## CH₃CH₂CH₂/Rh(100)
rev-vdW-DF2 results
nearest-neighbour C_ads–Rh_surf distance: 2.09 Å
nearest-neighbour H_ads–Rh_surf distance: 1.89 Å
intramolecular C–H bond length of the adsorbed species: 1.16 Å
longest intra-adsorbate C-C bond length: 1.53 Å